Simulation summary

Q: What does DFT-PBE give for NpCoSi2 in Cmcm?
A: The maximum magnetic moment on an individual atom is 3.27 μ_B, the magnetization is 0.00 T, the magnitude of the spin polarization at the Fermi level is 0.0 % and the energy of the lowest non-ferromagnetic order relative to the ferromagnetic state is -47 meV per magnetic atom.

Task: estimate the DFT-PBEsol result for K2Mn3S4 in C222.
Answer: maximum magnetic moment on an individual atom 3.45 μ_B and magnetization 0.31 T

Q: What does r²SCAN+rVV10 give for MnClF2 in P4/mmm?
A: The maximum magnetic moment on an individual atom is 3.35 μ_B, the magnetization is 0.68 T, the magnitude of the spin polarization at the Fermi level is 100 % and the energy of the lowest non-ferromagnetic order relative to the ferromagnetic state is 107 meV per magnetic atom.

Q: What does r²SCAN+U give for CsCrF4 in C2/c?
A: The maximum magnetic moment on an individual atom is 2.34 μ_B, the magnetization is 0.30 T and the energy of the lowest non-ferromagnetic order relative to the ferromagnetic state is 0.0 meV per magnetic atom.

Task: estimate the DFT-r2SCAN result for Mg2Ni3O5 in C2/m.
Answer: maximum magnetic moment on an individual atom 1.60 μ_B, magnetization 0.00 T and energy of the lowest non-ferromagnetic order relative to the ferromagnetic state -97.6 meV per magnetic atom

Task: estimate the r²SCAN+U result for CoFe3Al2O8 in C222_1.
Answer: maximum magnetic moment on an individual atom 3.99 μ_B, magnetization 0.24 T and energy of the lowest non-ferromagnetic order relative to the ferromagnetic state -61 meV per magnetic atom

Task: estimate the DFT-r2SCAN result for Ni2CoSe2 in C2.
Answer: maximum magnetic moment on an individual atom 1.57 μ_B, magnetization 0.00 T, magnitude of the spin polarization at the Fermi level 0.0 % and energy of the lowest non-ferromagnetic order relative to the ferromagnetic state -88 meV per magnetic atom

Task: estimate the DFT-r2SCAN result for Ho5Ni3Be in C2/m (remark: 4f moments left out).
Answer: maximum magnetic moment on an individual atom 0.07 μ_B, magnetization 0.03 T, magnitude of the spin polarization at the Fermi level 7 % and energy of the lowest non-ferromagnetic order relative to the ferromagnetic state 8 meV per magnetic atom

Task: estimate the r²SCAN+U result for LiFeO(PO4) in Cmme (remark: the magnetic order is undecided).
Answer: maximum magnetic moment on an individual atom 3.19 μ_B, magnetization 0.55 T, magnitude of the spin polarization at the Fermi level 100 % and energy of the lowest non-ferromagnetic order relative to the ferromagnetic state 0.0 meV per magnetic atom

Task: estimate the r²SCAN+rVV10 result for Cs2NiO3 in Cmme.
Answer: maximum magnetic moment on an individual atom 1.78 μ_B, magnetization 0.00 T and energy of the lowest non-ferromagnetic order relative to the ferromagnetic state -352 meV per magnetic atom

Task: estimate the DFT-r2SCAN result for ZrFe4Zn4Al4 in I4/mmm.
Answer: maximum magnetic moment on an individual atom 2.36 μ_B, magnetization 0.55 T, magnitude of the spin polarization at the Fermi level 35 % and energy of the lowest non-ferromagnetic order relative to the ferromagnetic state 49 meV per magnetic atom

Task: estimate the DFT-r2SCAN result for VMn2Co3As3 in C222_1.
Answer: maximum magnetic moment on an individual atom 3.64 μ_B, magnetization 0.65 T, magnitude of the spin polarization at the Fermi level 100 % and energy of the lowest non-ferromagnetic order relative to the ferromagnetic state 53 meV per magnetic atom

Q: What does DFT-r2SCAN give for Fe2UO6 in P-31c?
A: The maximum magnetic moment on an individual atom is 3.87 μ_B, the magnetization is 0.00 T and the energy of the lowest non-ferromagnetic order relative to the ferromagnetic state is -220 meV per magnetic atom.

Task: estimate the DFT-r2SCAN result for SrRuSbO6 in P-31m.
Answer: maximum magnetic moment on an individual atom 1.41 μ_B, magnetization 0.00 T and energy of the lowest non-ferromagnetic order relative to the ferromagnetic state -230 meV per magnetic atom

Task: estimate the DFT-r2SCAN result for hexagonal Laves phase YbOs2.
Answer: maximum magnetic moment on an individual atom 0.35 μ_B, magnetization 0.09 T, magnitude of the spin polarization at the Fermi level 34 % and energy of the lowest non-ferromagnetic order relative to the ferromagnetic state 1 meV per magnetic atom

Q: What does DFT-PBE give for Na2Hg2MnS4 in P4_2/n?
A: The maximum magnetic moment on an individual atom is 4.10 μ_B, the magnetization is 0.00 T and the energy of the lowest non-ferromagnetic order relative to the ferromagnetic state is -4 meV per magnetic atom.

Task: estimate the r²SCAN+U result for CrRu2O6 in P4_2/mnm.
Answer: maximum magnetic moment on an individual atom 2.33 μ_B, magnetization 0.00 T, magnitude of the spin polarization at the Fermi level 0.0 % and energy of the lowest non-ferromagnetic order relative to the ferromagnetic state -79 meV per magnetic atom

Q: What does DFT-r2SCAN give for NaMnN2 in I-42d?
A: The maximum magnetic moment on an individual atom is 1.48 μ_B, the magnetization is 0.00 T, the magnitude of the spin polarization at the Fermi level is 0.0 % and the energy of the lowest non-ferromagnetic order relative to the ferromagnetic state is -24 meV per magnetic atom.

Q: What does DFT-r2SCAN give for inverse spinel copper ferrite in Imma?
A: The maximum magnetic moment on an individual atom is 3.79 μ_B, the magnetization is 0.16 T and the energy of the lowest non-ferromagnetic order relative to the ferromagnetic state is -213 meV per magnetic atom.
Measurements on CuFe2O4 (phase not stated) find a saturation magnetisation of 0.17 T (298 K).

Task: estimate the r²SCAN+U result for LiBaMnO3 in C2/m.
Answer: maximum magnetic moment on an individual atom 2.66 μ_B, magnetization 0.00 T and energy of the lowest non-ferromagnetic order relative to the ferromagnetic state -48 meV per magnetic atom

Task: estimate the r²SCAN+U result for Cs2Tl2V3F13 in P4/mmm.
Answer: maximum magnetic moment on an individual atom 1.51 μ_B, magnetization 0.00 T and energy of the lowest non-ferromagnetic order relative to the ferromagnetic state -22 meV per magnetic atom

Task: estimate the r²SCAN+rVV10 result for Fe3GaS6 in P1.
Answer: maximum magnetic moment on an individual atom 3.48 μ_B, magnetization 0.00 T and energy of the lowest non-ferromagnetic order relative to the ferromagnetic state -425 meV per magnetic atom

Task: estimate the r²SCAN+U result for RbFeF4 (rubidium tetrafluoroferrate(III)) in P4/mmm.
Answer: maximum magnetic moment on an individual atom 4.03 μ_B, magnetization 0.00 T and energy of the lowest non-ferromagnetic order relative to the ferromagnetic state -116 meV per magnetic atom

Task: estimate the r²SCAN+rVV10 result for K2TcF6 (potassium hexafluorotechnetate(IV)) in P-3m1.
Answer: maximum magnetic moment on an individual atom 1.72 μ_B, magnetization 0.00 T and energy of the lowest non-ferromagnetic order relative to the ferromagnetic state -2 meV per magnetic atom